Calculated properties

With PBEsol, we obtain for MgZnO2 in R3m (-1.5% biaxial strain in the (10-10) plane) an energy relative to the unstrained structure of 3.287 meV/atom and an average of the two in-plane principal stresses (tension taken as positive) of -2.834 GPa.
Calculations on a sheet of ZrTiTe4 (+1.2% biaxial strain in its plane) with PBE yield an energy relative to the unstrained structure of 1.831 meV/atom and a mean in-plane stress (σxx + σyy)/2 (negative in compression) of 0.709 N/m.
Calculations on Fe₂CoPd in P4/mmm (sheared by +1.5% between the [100] and [001] axes) with SevenNet-0 (machine-learned potential) (remark: doubtful: it relaxed to a cell whose proportions differ from the given one's by over 8%) yield an energy relative to the unstrained structure of 0.760 meV/atom and a shear stress of 1.304 GPa.
With MACE-MPA-0+D3(BJ) (machine-learned potential), we obtain for PbBr2 in P42/mnm (-0.5% biaxial strain in the (001) plane) an energy relative to the unstrained structure of 0.146 meV/atom and an average of the two in-plane principal stresses (tension taken as positive) of -0.122 GPa.
Calculations on ordered WS₀.₂₅Se₁.₇₅ in Pm (biaxially strained by +0.5% in the (001) plane) with PET-OMAD-S+D3(BJ) (machine-learned potential) yield an energy relative to the unstrained structure of 0.739 meV/atom and an average of the two in-plane principal stresses (tension taken as positive) of 1.280 GPa.
With CHGNet 0.3.0+D3(BJ) (machine-learned potential), we obtain for Hf2ZrTiO8 in I-4 (+1.2% biaxial strain in the (100) plane) an energy relative to the unstrained structure of 0.137 meV/atom and an average of the two in-plane principal stresses (tension taken as positive) of 1.740 GPa.
With PBE, we obtain for CSi₃ in R3m (biaxially strained by +1.2% in the (0001) plane) (remark: doubtful) an energy relative to the unstrained structure of 1.287 meV/atom.
Calculations on Rb₂TaNbO₆ in P4/mmm (sheared by +1.8% between the [110] and [001] axes) with PET-OMAD-S (machine-learned potential) yield an energy relative to the unstrained structure of 1.317 meV/atom and a shear stress of 1.811 GPa.